{"compound": "Sr2Si2As3P", "space_group": "C2", "method": "hybrid DFT (HSE06)", "hole mass (harmonic mean over directions) [m_e]": 0.317, "energy of mixing from SrSiAs2 and SrSiP2 in the I-42d structure [meV/atom]": 1.262}
{"compound": "F₂SSr₂", "space_group": "I4/mmm", "method": "r2SCAN+D4", "remark": "doubtful", "hole mass (harmonic mean over directions) [m_e]": 1.099}
{"compound": "BaO₆SrTeZn", "space_group": "Cm", "method": "DFT (PBEsol)", "remark": "doubtful: two programs disagree under PBEsol", "hole mass (harmonic mean over directions) [m_e]": 1.434}
{"compound": "ordered Cd₀.₆Zn₀.₄Se₀.₆Te₀.₄", "space_group": "Cm", "method": "N12", "hole mass (harmonic mean over directions) [m_e]": 0.450}
{"compound": "AsLuOZn", "space_group": "P4/nmm", "method": "DFT (PBEsol)", "hole mass (harmonic mean over directions) [m_e]": 0.335, "shear modulus (Hill average) [GPa]": 39.01, "Young's modulus (Hill average) [GPa]": 101.6, "elastic constant C11 [GPa]": 199.8, "elastic constant C12 [GPa]": 41.41}
{"compound": "FrAg3S2", "space_group": "P-3m1", "method": "TM", "remark": "doubtful: it relaxed to a cell whose proportions differ from the given one's by over 8%", "hole mass (harmonic mean over directions) [m_e]": 0.566}
{"compound": "ordered In₀.₂₅Al₀.₇₅P₀.₂₅Sb₀.₇₅", "space_group": "R3m", "method": "DFT (PBEsol)", "remark": "doubtful: the gap is so narrow that the bands may be inverted", "hole mass (harmonic mean over directions) [m_e]": 0.145}
{"compound": "Rb4Br2IClF4", "space_group": "Amm2", "method": "r2SCAN+SOC", "remark": "doubtful", "hole mass (harmonic mean over directions) [m_e]": 2.460}
{"compound": "KORb", "space_group": "F4̄3m", "method": "MVS", "remark": "doubtful", "hole mass (harmonic mean over directions) [m_e]": 3.888}
{"compound": "AlBeSe₄Tl", "space_group": "I4̄", "method": "BEEF-vdW", "hole mass (harmonic mean over directions) [m_e]": 0.301, "shear modulus (Hill average) [GPa]": 21.48, "Young's modulus (Hill average) [GPa]": 53.83, "elastic constant C11 [GPa]": 54.13, "elastic constant C12 [GPa]": 23.46}
{"compound": "RbSbTe₂", "space_group": "R3m", "method": "OFR2", "hole mass (harmonic mean over directions) [m_e]": 1.017}
{"compound": "AlSSe₂TeTlZn", "space_group": "P1", "method": "DFT (r2SCAN)", "hole mass (harmonic mean over directions) [m_e]": 0.321, "highest zone-centre vibration of the computed cell [cm⁻¹]": 410.3, "energy of mixing from ZnTlAlSe3Te and ZnTlAlS3Te in the P1 structure [meV/atom]": -1.795}
{"compound": "Cd₂Cl₇Na₃", "space_group": "I4/mmm", "method": "r2SCAN+D3(BJ)", "remark": "doubtful", "hole mass (harmonic mean over directions) [m_e]": 2.059}
{"compound": "BaSr3I4Br4", "space_group": "Pm", "method": "DFT (PBEsol)", "hole mass (harmonic mean over directions) [m_e]": 0.795, "shear modulus (Hill average) [GPa]": 13.87, "Young's modulus (Hill average) [GPa]": 36.23, "highest zone-centre vibration of the computed cell [cm⁻¹]": 132.5, "energy of mixing from BaIBr and SrIBr in the Pnma structure [meV/atom]": 3.321, "Poisson's ratio (Hill average)": 0.306}
{"compound": "ordered In₀.₅Ga₀.₅PO₄", "space_group": "C2", "method": "r2SCAN+rVV10", "remark": "doubtful", "hole mass (harmonic mean over directions) [m_e]": 3.400}
{"compound": "Ca₂SnTe₃", "space_group": "Immm", "method": "MGGAC", "hole mass (harmonic mean over directions) [m_e]": 0.317}
{"compound": "Al₆AsP₂Sb₃", "space_group": "P3m1", "method": "r2SCAN+rVV10", "hole mass (harmonic mean over directions) [m_e]": 0.299}
{"compound": "AgGa₂LiTe₄", "space_group": "I4̄", "method": "r2SCAN+D3(BJ)", "hole mass (harmonic mean over directions) [m_e]": 0.308}
{"compound": "CsHSe", "space_group": "P2₁/m", "method": "r2SCAN+D3(BJ)-ATM", "hole mass (harmonic mean over directions) [m_e]": 0.986}
{"compound": "Cs₂I₅In₂K", "space_group": "C2/m", "method": "rev-vdW-DF2", "hole mass (harmonic mean over directions) [m_e]": 1.902}
{"compound": "Sr3SSe2", "space_group": "P-3m1", "method": "vdW-DF3-opt2", "hole mass (harmonic mean over directions) [m_e]": 0.479}
{"compound": "CsIrSe₂", "space_group": "P3̄m1", "method": "AK13", "hole mass (harmonic mean over directions) [m_e]": 0.955}
{"compound": "NaAgPtBr6", "space_group": "P312", "method": "TASK", "remark": "doubtful", "hole mass (harmonic mean over directions) [m_e]": 2.154}
{"compound": "B₄CO₄", "space_group": "I4̄", "method": "HLE17", "hole mass (harmonic mean over directions) [m_e]": 1.890}
{"compound": "Hf₃S₅Te", "space_group": "P31m", "method": "mTASK", "hole mass (harmonic mean over directions) [m_e]": 0.467}
{"compound": "Al2Se5", "space_group": "C2/m", "method": "SCAN+rVV10", "hole mass (harmonic mean over directions) [m_e]": 0.818}
{"compound": "Ga₂O₄Zn", "space_group": "Imma", "method": "DFT (r2SCAN)", "remark": "doubtful", "hole mass (harmonic mean over directions) [m_e]": 1.740}
{"compound": "Al₂SrTe₄", "space_group": "P4/nbm", "method": "DFT-LDA", "hole mass (harmonic mean over directions) [m_e]": 0.280}
{"compound": "CdCsLiSe₂", "space_group": "I4̄m2", "method": "TM", "hole mass (harmonic mean over directions) [m_e]": 0.591}
{"compound": "ordered Sc₀.₆Al₀.₄N", "space_group": "Immm", "method": "DFT-LDA", "hole mass (harmonic mean over directions) [m_e]": 0.418}
{"compound": "AsP₆Sb", "space_group": "R3", "method": "DFT (PBEsol)", "hole mass (harmonic mean over directions) [m_e]": 0.382, "shear modulus (Hill average) [GPa]": 17.13, "Young's modulus (Hill average) [GPa]": 44.92, "elastic constant C11 [GPa]": 72.43, "elastic constant C12 [GPa]": 37.06, "elastic constant C13 [GPa]": 29.56}
{"compound": "In₂Mg₂Se₃Te₂", "space_group": "P3̄m1", "method": "PBEsol+D3", "hole mass (harmonic mean over directions) [m_e]": 0.273}